GGA-PBEsol predicts that monoclinic Sr₃CaMg₄O₈ (space group Pm) has a hole effective mass (harmonic mean over directions) of 1.122 m_0.

SCAN predicts that tetragonal Co₅Pd (space group P4/mmm) has an average DOS within approximately ±0.2 eV of the Fermi level of 0.686 states/eV per atom, a spin polarization near EF of -57.28 % and a maximum local spin moment of 1.960 Bohr magnetons.

PET-MAD-S 1.6 (machine-learned potential) predicts that monoclinic C₃H₉Br₂IS (space group C2/c) (at a pressure of 2 GPa) has a lowest zone-center optical phonon frequency (negative if imaginary) of 23.27 cm-1.

r²SCAN predicts that monoclinic ScIn₂SiO₂ (space group C2/c) (at a pressure of 1 GPa) has an average DOS within approximately ±0.4 eV of the Fermi level of 0.228 states/eV per atom.

LDA predicts that orthorhombic Y₂TaN₃O (space group Immm) (at a pressure of 15 GPa) has a calculated band gap Eg of 0.00 eV.

GGA-PBEsol predicts that hexagonal TiRuAs (space group P-62m) (lattice parameters set to TiFeAs values) has an average nearest-neighbor distance ⟨dNN⟩ of 2.413 angstrom and an average nearest-neighbor distance at the 12-coordinate Ru site of 2.641 angstrom.

HSE gives tetragonal Na₄NpO₅ (space group I4/m) a net magnetization of 0.10 μB/atom.

vdW-DF-C09 predicts that tetragonal Mg₄LaIn₃ (space group P4/mmm) has an E_form of -0.21 eV per atom.